First-principles data

## GaPdY$_{2}$ in Fm$\bar{3}$m, neutral Pd$_\text{Y}$, 32 atoms per supercell
PBEsol results
electronic density of states near the Fermi level (within about 0.4 eV): 0.672 states/eV per atom

## Mo$_{2}$TiSi$_{2}$C$_{5}$ in P3m1, Ga$_\text{Si}$ (site 1 of 2), substituted fraction x = 1/8
MS-PBEl results
electronic density of states near the Fermi level (within about 0.4 eV): 0.465 states/eV per atom

## Cu$_{2}$AgCo$_{2}$ in R3m, Ni$_\text{Cu}$ (next to 6 Co and 6 Cu), substituted fraction x = 1/14
BEEF-vdW results
electronic density of states near the Fermi level (within about 0.4 eV): 0.897 states/eV per atom
degree of spin polarisation around E$_{F}$: -67.01 %
total spin magnetic moment of the cell: 23.35 μB
largest local spin magnetic moment μ$_{spin}$: 1.724 μB

## Pd$_{2}$Y$_{3}$ in R$\bar{3}$, Hf$_\text{Y}$ (10-fold site), substituted fraction x = 1/18
SG4 results
electronic density of states near the Fermi level (within about 0.4 eV): 1.022 states/eV per atom

## ZnPd$_{14}$Sc in P4/mmm, neutral Zn$_\text{Pd}$ (site 3 of 5), 32 atoms per supercell
HSE06 results
electronic density of states near the Fermi level (within about 0.4 eV): 0.653 states/eV per atom

## Bi$_{2}$SnZn in I$\bar{4}$2d
N12 results
electronic density of states near the Fermi level (within about 0.4 eV): 0.158 states/eV per atom

## Nb2GaC MAX phase in P63/mmc, Se substituting for C, 1 in 8
PBEsol results
electronic density of states near the Fermi level (within about 0.4 eV): 0.468 states/eV per atom

## AgRuLa$_{2}$C in P4/mmm, neutral La$_\text{i}$, 30 atoms per supercell
PBEsol results
electronic density of states near the Fermi level (within about 0.4 eV): 0.631 states/eV per atom

## TiAl7 in C2/m, Ta substituting for Ti, 1 in 9
HSE06 results
remark: doubtful
electronic density of states near the Fermi level (within about 0.4 eV): 0.396 states/eV per atom

## CuTi$_{5}$Sb$_{3}$ in P6$_{3}$/mcm, Nb$_\text{Ti}$ (8-fold site), substituted fraction x = 1/20
HSE12 results
electronic density of states near the Fermi level (within about 0.4 eV): 0.394 states/eV per atom

## WV$_{2}$Si$_{6}$ in C222, neutral vanadium-on-Si antisite (10-fold site), 36 atoms per supercell
r²SCAN results
electronic density of states near the Fermi level (within about 0.4 eV): 0.399 states/eV per atom

## InAg$_{2}$La$_{5}$ in I4/mcm
mTASK results
electronic density of states near the Fermi level (within about 0.4 eV): 0.951 states/eV per atom

## CoRh$_{3}$La$_{8}$ in R$\bar{3}$m, Sr$_\text{La}$ (next to 3 Rh), substituted fraction x = 1/16
PBEsol results
electronic density of states near the Fermi level (within about 0.4 eV): 0.940 states/eV per atom

## neptunium disilicide in C2/c, neutral Si$_\text{i}$, 24 atoms per supercell
LDA results
electronic density of states near the Fermi level (within about 0.4 eV): 1.827 states/eV per atom
degree of spin polarisation around E$_{F}$: 3.34 %
total spin magnetic moment of the cell: 0.712 μB
largest local spin magnetic moment μ$_{spin}$: 3.286 μB

## AgNi$_{8}$Y$_{3}$ in Cm, neutral Vac$_\text{Ni}$ (site 3 of 4), 36 atoms per supercell
r²SCAN results
electronic density of states near the Fermi level (within about 0.4 eV): 0.790 states/eV per atom

## AlTa$_{2}$C MAX phase, Li$_\text{Ta}$, substituted fraction x = 1/16
r2SCAN+rVV10 results
electronic density of states near the Fermi level (within about 0.4 eV): 0.282 states/eV per atom

## Pd$_{2}$Ge in P31m, Au$_\text{Pd}$ (11-fold site), substituted fraction x = 1/18
WC results
electronic density of states near the Fermi level (within about 0.4 eV): 0.205 states/eV per atom

## C11b AlCr$_{2}$, W$_\text{Cr}$, substituted fraction x = 1/18
r²SCAN results
electronic density of states near the Fermi level (within about 0.4 eV): 0.717 states/eV per atom

## Ag$_{2}$Pd$_{5}$Zr in I4/mmm, neutral H$_\text{i}$, 32 atoms per supercell
HSE12s results
electronic density of states near the Fermi level (within about 0.4 eV): 0.289 states/eV per atom

## AgPt$_{2}$Se$_{4}$ in I4$_{1}$/amd, Sb$_\text{Pt}$, substituted fraction x = 1/8
MS-PBEl results
electronic density of states near the Fermi level (within about 0.4 eV): 0.450 states/eV per atom

## Cu$_{2}$PSe$_{4}$ in I$\bar{4}$2m, I$_\text{Se}$, substituted fraction x = 1/20
PBEsol results
electronic density of states near the Fermi level (within about 0.4 eV): 0.581 states/eV per atom

## magnetite (ferroferric oxide)
optB88-vdW results
electronic density of states near the Fermi level (within about 0.4 eV): 1.113 states/eV per atom
degree of spin polarisation around E$_{F}$: -23.94 %
largest local spin magnetic moment μ$_{spin}$: 3.793 μB
experimental value: ordered moment = 4 μB (powder, for Fe, 298 K, A (tetrahedral) site, room temperature uncertain)

## AlAg$_{4}$Au in Cmmm, neutral Au$_\text{Al}$, 36 atoms per supercell
HSE06 results
electronic density of states near the Fermi level (within about 0.4 eV): 0.251 states/eV per atom

## BaPdP in P-6m2, neutral Pd-on-P antisite, 24-atom cell
PBEsol results
remark: doubtful
electronic density of states near the Fermi level (within about 0.4 eV): 0.531 states/eV per atom

## Zn$_{3}$Cu$_{4}$ in R$\bar{3}$, Al$_\text{Zn}$, 16.7% Al substitution
HSE06 results
electronic density of states near the Fermi level (within about 0.4 eV): 0.208 states/eV per atom

## PtRhMo$_{2}$ in P4/mmm, neutral Mo$_\text{Pt}$, 32 atoms per supercell
r²SCAN results
electronic density of states near the Fermi level (within about 0.4 eV): 0.681 states/eV per atom

## CuNbMg$_{14}$ in P$\bar{6}$m2, neutral H$_\text{i}$, 48 atoms per supercell
mTASK results
electronic density of states near the Fermi level (within about 0.4 eV): 0.372 states/eV per atom

## NbZr$_{5}$C$_{5}$ in C2/m
HSE06 results
electronic density of states near the Fermi level (within about 0.4 eV): 0.258 states/eV per atom

## InNi$_{3}$ in Pm$\bar{3}$m, Ca$_\text{Ni}$, substituted fraction x = 1/24
r2SCAN+rVV10 results
electronic density of states near the Fermi level (within about 0.4 eV): 0.794 states/eV per atom
degree of spin polarisation around E$_{F}$: -42.57 %
total spin magnetic moment of the cell: 5.336 μB
largest local spin magnetic moment μ$_{spin}$: 0.476 μB

## δ′-dititanium nitride, Al$_\text{Ti}$, 25% Al substitution
MS1 results
electronic density of states near the Fermi level (within about 0.4 eV): 0.424 states/eV per atom

## Fe$_{4}$YAs$_{2}$ in P4$_{2}$/mnm
HSE06 results
electronic density of states near the Fermi level (within about 0.4 eV): 0.253 states/eV per atom
degree of spin polarisation around E$_{F}$: -52.60 %
largest local spin magnetic moment μ$_{spin}$: 2.836 μB

## TiTa$_{3}$Mg$_{4}$N$_{8}$ in R$\bar{3}$m, neutral Vac$_\text{Mg}$ (site 2 of 2), 32 atoms per supercell
r²SCAN results
electronic density of states near the Fermi level (within about 0.4 eV): 0.253 states/eV per atom